DFT results

Task: estimate the PET-MAD-S 1.6+D3(BJ) (machine-learned potential) result for a sheet of Bi₂Sb₂Se₃Te₃ (Pm) (1 layer thick).
Answer: cleavage energy 0.33 J/m²